Computed values

Task: estimate the PBE result for SnCdZn2O4 (P1).
Answer: density 5.953 g/cm³, ⟨d_NN⟩ 2.056 Å, unit-cell parameter a 3.457 Å, lattice parameter b 6.210 Å, cell length c 6.450 Å and mean Sn-site bond distance (CN = 4) 2.295 Å

Task: estimate the SevenNet-l3i5 (machine-learned potential) result for Hf3Ru2N5 (Immm).
Answer: atomic volume 11 Å³/atom

Task: estimate the PBE result for Ni2Pt2GeSi3 (Pm).
Answer: mean Ni-site bond distance (CN = 10) 2.567 Å

Task: estimate the PBEsol result for zincblende GaP (F-43m).
Answer: density 4.161 g/cm³, ⟨d_NN⟩ 2.354 Å, unit-cell parameter a 5.437 Å and mean P-site bond distance (CN = 4) 2.354 Å
As measured, it has a density of 4.13 g/cm³ (theoretical density) and a = 5.45 Å (300 K).

Task: estimate the PBEsol result for PbSi6C7 (R3m).
Answer: DOS within ~0.4 eV of E_F 0.037 states/eV per atom

Task: estimate the PBE+D3 result for KLaSn2O6 (P4/mmm).
Answer: electron band mass 0.19 m_0

Q: What does LAK give for PtCu2Al (R-3m)?
A: The DOS within ~0.2 eV of E_F is 0.378 states/eV per atom and the average v_F is 6.561 10⁵ m/s.

Q: What does r2SCAN give for a two-dimensional crystal of SnO2?
A: The unit-cell parameter a is 3.196 Å, the ⟨d_NN⟩ is 2.096 Å and the vertical height h between the lowest and highest atoms is 1.988 Å.

Q: What does MACE-MPA-0 (machine-learned potential) give for LaAsAl2O6 (R32) (remark: without LO-TO splitting)?
A: The maximum zone-center phonon frequency (no LO-TO splitting) is 725 cm-1.

Task: estimate the rev-vdW-DF2 result for HgPNI2 (Amm2) (at p = 3 GPa).
Answer: distance from I to its farthest first-shell neighbor 3.010 Å and volumetric change -15.69 %

Q: What does PBE give for Ba2H3NSe6 (P-62m)?
A: The atomic volume is 25 Å³/atom.

Q: What does r2SCAN give for CuGaSSe (Cc) (-1.2% biaxial strain parallel to (100))?
A: The electron band mass is 0.11 m_0.

Task: estimate the PBE result for ZrTaN2 (P-6m2) (-2.25% uniaxial strain along [11-20]).
Answer: calculated band gap E_g 0.0 eV

Task: estimate the PET-OMat-S (machine-learned potential) result for Ag2CoAl (P3m1).
Answer: elastic stiffness c44 32.05 GPa, Voigt-Reuss-Hill Poisson ratio ν_VRH 0.347, polycrystalline longitudinal sound velocity 4.302 km/s, v_t (polycrystal) 2.083 km/s and Debye temperature Θ_D from the average sound velocity 280.4 K

Q: What does SevenNet-0 (machine-learned potential) give for SnPb2SeTe2 (P-3m1) ([11-20] axis strained uniaxially by -1.2%)?
A: The atomic volume is 33 Å³/atom.

Q: What does r2SCAN give for a two-dimensional crystal of Ga6TeSe2S3?
A: The directionally averaged hole effective mass (harmonic mean) is 2.784 m_0.